DFT results

Within r²SCAN+rVV10, a wurtzite Al0.67Sc0.33N(0001) capacitor with short-circuited Mo(110) electrodes (8 cation planes thick, ordered alloy with zigzag chains of the rarer cation, bcc Mo strained to fit the film, abrupt single-domain model, with 2/3 N added for each outermost cation at its top interface, polarized toward the top interface) (remark: not checked against measurements) is found to have an out-of-plane zero-field polarization of the structure at the film center, relative to the layered hexagonal phase of 109.5 μC/cm2, a D at the film center of 111.2 μC/cm2, an out-of-plane strain ε_zz in the middle of the film (vs. bulk at the same in-plane lattice constants) of 0.6 % and an avg. out-of-plane polar cation–anion offset (bulk) of 0.50 Å.

Within r²SCAN+rVV10, a short-circuited SrRuO3/BaTiO3/SrRuO3 (001) capacitor with a tetragonal P4mm film and SrO-terminated electrodes (17 cation planes thick, ending in TiO2, cubic perovskite SrRuO3 strained to fit the film, abrupt single-domain model, with Al in place of all the outermost cations at its top interface, polarized toward the top interface) (remark: not checked against measurements) is found to have an OOP polarization at E = 0 for the atomic configuration at the center of the film of 34.2 μC/cm2, an out-of-plane strain ε_zz in the middle of the film (vs. bulk at the same in-plane lattice constants) of 0.0 % and an avg. out-of-plane polar cation–anion offset (bulk) of 0.14 Å.